{"compound": "amorphous InGaZnO4", "system": "O atom (bonded to 1 In and 2 Ga; 3.09 Å from the defect) at an O vacancy holding one H (charge +1; as H on metal; the missing O was bonded to 3 In and 1 Ga; nearest metals In at 2.1 Å, In at 2.2 Å, Ga at 2.3 Å, In at 2.3 Å and Ga at 3.3 Å)", "method": "DFT (r2SCAN)", "remark": "not checked against measurements; a learned potential made the glass; without the cell's charged background, about 0.2 eV higher per unit of positive charge; with the core hole its sign may differ", "initial-state chemical shift of the O 1s binding energy from its mean in the defect-free film [eV]": 0.36, "defect-induced initial-state shift in the O 1s binding energy of the same atom [eV]": 0.11}
{"compound": "hexagonal La2O3", "space_group": "P-3m1", "system": "vanadium (V, which isn't a vacancy) on La's site, in its lowest form at each charge", "method": "DFT (r2SCAN)", "remark": "the supercell may bias an open shell's anisotropy; not checked against measurements", "algebraically smallest eigenvalue of P_ij, the elastic dipole tensor, in the 0 charge state (positive if the crystal expands) [eV]": -8.3, "intermediate eigenvalue of the elastic dipole tensor in charge state 0 (positive for lattice expansion) [eV]": -8.3, "highest principal component of the elastic dipole tensor, P_max (charge state 0, positive for expansion of the host) [eV]": -0.1}
{"compound": "aluminum antimonide AlSb", "space_group": "F-43m", "system": "intrinsic stacking fault on (111)", "method": "HSE06 on r²SCAN geometries", "electron potential-energy step across the fault, towards the cation face [eV]": 0.008}
{"compound": "non-crystalline GaF₃", "system": "reaction Ga(acac)3* → Ga vacancy + Ga(acac)3(g) at a top Ga atom (originally bonded to 5 F), surface area of 1.39 nm² per cell", "method": "HSE06-D3(BJ)//r²SCAN+rVV10", "remark": "not checked against measurements; a state may be metastable; crowded by its periodic images; one site of one small amorphous model", "energy required for desorption of the etch product [eV]": 2.58}
{"compound": "Al₀.₆₇Sc₀.₃₃N (wurtzite, anion-site occupancy: C 4.17%, O 4.17%)", "system": "single-domain, fully relaxed Al₃₂Sc₁₆C₂N₄₄O₂ supercell, one special quasi-random structure", "method": "DFT (r2SCAN)", "remark": "not checked against measurements", "e33 [C m⁻²]": 2.51, "e31 [C m⁻²]": -0.72, "e15 [C m⁻²]": -0.24, "piezoelectric stress constant e31,f of a clamped thin film [C m⁻²]": -2.21}
{"compound": "Rh", "space_group": "Fm-3m", "system": "hydrogen hopping between interstitial positions, over-barrier hopping only, P_H₂ = 1 bar, extrapolated from the dilute limit, compound precipitation ignored", "method": "r²SCAN + harmonic transition-state theory", "remark": "this method missed its lab check on activation energies", "log10 permeability in atoms/(m·s) at 100 °C": 10.2, "log10 permeability in atoms/(m·s) at 400 °C": 14.3, "log10 permeability in atoms/(m·s) at 800 °C": 16.2}
{"compound": "bare Cu(111)", "system": "reaction Ru(tmm)(CO)3 → Ru(tmm)(CO)2* + CO* (Ru(tmm)(CO)3 = tricarbonyl(trimethylenemethane)ruthenium) at a full inhibitor layer of pyridine (bound by pyridine → C5H4N* + ½ H2; 4.7 per nm²), 1.48 nm² cell", "method": "r²SCAN+rVV10", "remark": "not checked against measurements; a higher saddle may lie on the way; a surface atom is drawn up, over an unknown barrier; an unconfirmed saddle", "energy of the transition state with respect to the separated reactants [eV]": 2.32, "reaction barrier from the adsorbed state [eV]": 2.83, "transition-state destabilization by the inhibitor (positive if raised), inhibited minus uninhibited surface at their respective best sites [eV]": 3.08}
{"compound": "[Ce(C₃H₃O₄)(OH)(H₂O)₆]2+ in water", "system": "square antiprismatic, singlet, ligand bound by 1 carboxyl O, protonated at carboxyl O; ligand, in any protonation state: malonate", "method": "ωB97M-V/SMD//B3LYP-D4 with no outer waters", "IAO partial charge of Ce [e]": 1.45, "intrinsic atomic orbital charge on the malonate ligand [e]": -0.42, "average H2O ligand charge (IAO) [e]": 0.19, "OH ligand charge (IAO) [e]": -0.17, "intrinsic atomic orbital (IAO) charge of the most positive hydrogen [e]": 0.436}
{"compound": "CH3COOH on the clean Ru(0001) surface", "system": "0.99 intact molecules per nm²", "method": "r²SCAN+rVV10", "remark": "this method missed its lab check", "adsorption energy E_ads (negative = exothermic) [eV]": -1.11}
{"compound": "low quartz (SiO₂)", "system": "interstitial hydrogen atom next to a substitutional gallium impurity at the silicon site, M_tot = 1 μ_B at q = -1, M_tot = 0 μ_B at q = -2, metastable state at q = -1", "method": "HISS", "remark": "one charge is never the lowest (negative U); the pair isn't bound at some charges; such values missed their lab check", "vertical photoionization energy for electron emission from charge state -2 [eV]": 5.17, "photon energy of vertical emission on hole capture at charge -2, if radiative [eV]": 3.80}
{"compound": "potassium–manganese neutral-atom pair in isolation", "system": "lowest-energy electronic solution found, vs. two non-interacting atoms", "method": "scalar-relativistic ωB97M-V", "remark": "not checked against measurements", "interaction energy at a separation of 1.1 Å [eV]": 48.61, "interaction energy at a separation of 1.2 Å [eV]": 32.73, "interaction energy at a separation of 1.3 Å [eV]": 22.26, "interaction energy at a separation of 1.4 Å [eV]": 15.36, "interaction energy at a separation of 1.5 Å [eV]": 10.89, "interaction energy at a separation of 1.6 Å [eV]": 8.032}
{"compound": "β-Ga₂O₃ (C2/m) with 5.56% F occupancy of the O sublattice (N_F = 3.2×10²¹ cm⁻³)", "system": "uncharged dopants in a regular array, each next to 3 gallium atoms (1 in tetrahedral positions), r2SCAN lattice as before doping, mirror-only site symmetry, SOC ignored", "method": "TASK on r²SCAN geometries", "remark": "not checked against measurements; another form is close in energy, and other methods may prefer it", "number of free electrons per dopant atom": 1}
{"compound": "Hf-Re compound HfRe₂", "space_group": "P6₃/mmc", "system": "structure optimized with r2SCAN", "method": "DFT-PBEsol", "areal ballistic conductance for transport normal to the (0001) plane [×10¹⁵ S/m²]": 0.634, "areal ballistic conductance for transport normal to the (10-10) plane [×10¹⁵ S/m²]": 0.581, "areal ballistic conductance for transport normal to the (11-20) plane [×10¹⁵ S/m²]": 0.589, "areal ballistic conductance for transport normal to the (10-11) plane [×10¹⁵ S/m²]": 0.621}
{"compound": "adsorbed CH₃ on the Si-terminated (112) surface of tetragonal MoSi₂", "system": "in-plane cell area 1.24 nm²", "method": "rev-vdW-DF2", "surface work function at 0.8 adsorbates/nm² [eV]": 4.44, "average QTAIM (Bader) charge per adsorbate at 0.8 nm⁻² [e]": -0.63, "surface work function at 3.2 adsorbates/nm² [eV]": 4.24, "average QTAIM (Bader) charge per adsorbate at 3.2 nm⁻² [e]": -0.64, "surface work function at 4.8 adsorbates/nm² [eV]": 4.20, "average QTAIM (Bader) charge per adsorbate at 4.8 nm⁻² [e]": -0.65}
{"compound": "interstitial H near the a-Al₂O₃/a-SiO₂ interface", "system": "site in a-SiO₂ at 1.5 Å from interface no. 2, bound to 1 O in the +1 state and to 1 Al in the -1 state", "method": "hybrid DFT (HSE06)", "remark": "one site in one model; its depth differs with its charge", "total spin moment in charge state -1 [Bohr magnetons]": 0.00, "minimum bond length at the H atom (H–Al bond), charge state -1 [angstrom]": 1.62, "IAO partial charge on H (charge state -1) [e]": -0.27}
{"compound": "amorphous oxide of In and Ga in the atomic ratio 1:5", "system": "Ga atom (with a share of the trapped electrons; neighbours O at 1.88, 1.92 and 2.02 Å; nearest metal Ga at 2.48 Å; 2.39 Å from the defect) at interstitial H (charge -1; as a hydroxyl; nearest metals Ga at 2.4 Å, Ga at 2.4 Å, In at 2.5 Å, In at 2.6 Å and Ga at 3.0 Å)", "method": "HSE06 ΔSCF on r²SCAN geometries", "remark": "not checked against measurements; a learned potential made the glass; metals trap two of the electrons, and in HSE06 such forms are almost never as stable as charge +1; without the cell's charged background, about 0.2 eV higher per unit of positive charge", "Ga 2p chemical shift in binding energy, referenced to the average of all Ga sites in the defect-free film [eV]": -0.57}
{"compound": "phosphorus at the Σ5 (210)[001] symmetric tilt grain boundary in bcc molybdenum", "system": "area per solute atom of 0.89 nm²", "method": "RPBE", "remark": "only its sign in r2SCAN was checked against measurements", "change in Griffith work of interfacial separation per solute atom (Rice-Wang, negative if embrittling), solute at the energetically preferred site on either fracture surface [eV]": -0.80}
{"compound": "fourth intermediate in the aqueous cleavage of the Si-N bond of Si(NH2)3-NHSiH3 (a cluster model of silicon nitride) by water (helped by H3PO4)", "system": "3 further explicit waters, etchant at 1 mol/L, associative path; at this point: adduct", "method": "ωB97M-V/SMD//B3LYP-D4", "bond order (Wiberg) of the Si–N linkage to the departing fragment": 0.54, "IAO net charge q(Si) of the central atom [e]": 1.75, "IAO partial charge of the leaving nitrogen atom [e]": -0.98, "Wiberg bond order (WBO) of the new silicon–oxygen bond": 0.79}
{"compound": "SiCl₃F(ads) on PtSi(011) (b < a < c setting) with outermost Si layer", "method": "detailed balance with unit sticking on optB88-vdW//rev-vdW-DF2", "remark": "the same calculation in rev-vdW-DF2 missed its lab check on binding energies", "log10 of the desorption rate constant in s⁻¹ at 200 °C": 11.5, "log10 of the desorption rate constant in s⁻¹ at 300 °C": 12.2, "log10 of the desorption rate constant in s⁻¹ at 400 °C": 12.6}
{"compound": "SnO₂ (tetragonal, P42/mnm) with 3.12% Ti occupancy of the Sn site (8.6×10²⁰ cm⁻³)", "system": "periodically repeated neutral dopants, lattice constants fixed at the undoped r2SCAN values, no SOC", "method": "LAK on r²SCAN geometries", "remark": "not checked against measurements", "mean energy of the second-lowest Ti d level in the conduction band (above the valence band edge) [eV]": 3.63, "bottom of the second-lowest Ti d level in the conduction band (above the valence band edge) [eV]": 3.57, "top of the second-lowest Ti d level in the conduction band (above the valence band edge) [eV]": 3.68, "filling of the second-lowest Ti d level in the conduction band [%]": 0.0, "share on Ti of the second-lowest Ti d level in the conduction band [%]": 83}
{"compound": "m-HfO₂", "system": "interstitial rhodium atom, net spin moment: 1 μB for charge +4, 0 μB for charge +3", "method": "DD-r²SCAN", "remark": "an unsure charge correction; such values missed their lab check", "emission FWHM at 0 K for electron capture in charge state +4 [eV]": 0.50}
{"compound": "hydroxylated alpha-Al₂O₃ (0001) carrying 15.3 × 10¹⁴ bridging OH/cm²", "system": "band of the bend of OH bonded to two Al (the 3rd highest in wavenumber of 3 such; one mode per cell) at the reacting site before the step O-H* + Hf(MeCp)2Me(OMe) → O-Hf(MeCp)2(OMe)* + CH4, in-plane cell area of 1.4 nm²", "method": "DFT-PBEsol", "remark": "not checked against measurements; less sure, as it couples to atoms that were held; rough, from few k-points", "absolute IR intensity A per cell (E ∥ surface, both directions summed) [km/mol]": 780}
{"compound": "gas-phase abstraction pathway from TiF₄ + SiH₃ to TiF₃ + SiH₃F", "method": "CCSD(T)//ωB97X-D3(BJ)", "remark": "the same calculation in ωB97M-V missed its lab check on activation energies; its basis overbinds saddles with such heavy atoms, so the barrier is probably too low", "activation enthalpy at 298 K relative to the separated reactants on the doublet surface [kJ/mol]": 32.6}
{"compound": "the gas-phase dissociative ionization e⁻ + TiCpCl → TiCl + Cp⁺ + 2 e⁻", "method": "r²SCAN-D4//ωB97X-D3(BJ)", "remark": "not checked against measurements", "0 K thermochemical limit for the reaction [eV]": 12.64}